Computed values

8-formula-unit KTaO3 perovskite supercell with 4 Na substituted for K, one quasi-random cell, stress-free, space group Pmm2; r2SCAN+rVV10 (remark: not checked against measurements; functionals give different space groups); effective coordination number of Na: 10.8; largest displacement of Na from its ideal site: 0.02 Å; mean bond length of Ta: 1.982 Å; shortest bond of Ta: 1.971 Å; effective coordination number of Ta: 6; largest displacement of Ta from its ideal site: 0.02 Å